formula	system	method	remark	result
a Ga vacancy near the interface of pseudomorphic Al0.5Ga0.5N on GaN(0001)	1.6 Å into the GaN from interface 2, the N face, (000-1), of GaN against Al0.5Ga0.5N, at a site bonded to 4 N	TASK	one site in one model; one charge is only metastable; the defect moves or rebonds away from this site; a broken-symmetry spin state; the same calculation in HSE06 missed its lab check	defect transition level (+2/+1) above E_V of GaN -0.16 eV
Ga_Si near the Si₃N₄/GaN heterointerface on the polar faces	Ga-face (0001) GaN/a-Si₃N₄ interface 1, site 5.6 Å into the Si₃N₄, bonded to 4 N	HISS	one site in one model; a metastable level in HSE06; includes a wider rearrangement of the stack; involves a charge at which the stack's own anions bond to each other; its depth differs with its charge; the same calculation in HSE06 missed its lab check	defect transition level (+1/0) above E_V of GaN 1.97 eV
N vacancy with added H near the SiO₂/GaN(11̄00) interface	0.5 Å from interface 1 on the GaN side	HISS	one site in one model; the passivant doesn't stay bonded at the defect; the same calculation in HSE06 missed its lab check	defect transition level (0/-1) above E_V of GaN 3.85 eV
interstitial O near the interface of Al2O3 on GaN(0001)	2.2 Å into the GaN from interface 1, the Ga face, (0001), of GaN against Al2O3, bonded to 4 Ga at charge +2, bonded to 3 Ga at charge -2	HSE06	one site in one model; includes a wider rearrangement of the stack; the defect moves or rebonds away from this site; its depth differs with its charge; this method missed its lab check	defect transition level (+2/+1) above E_V of GaN 0.97 eV; conduction band minimum of GaN minus the (+2/+1) charge transition level 2.24 eV; defect level (+2/+1) above E_V of a-Al₂O₃ 1.37 eV; E_C − E_t (+2/+1, a-Al₂O₃) 4.07 eV; defect transition level (+1/0) above E_V of GaN 1.88 eV; conduction band minimum of GaN minus the (+1/0) charge transition level 1.33 eV